Simulation summary

Formula  Space group  System  Method  Difference between the direct and fundamental band gaps (PBEsol-1/2 on O 2p and S 3p) [eV]
ZnCaOS  P63mc, hexagonal  shells: O 2p S 3p  PBEsol-1/2 on O 2p and S 3p  0.00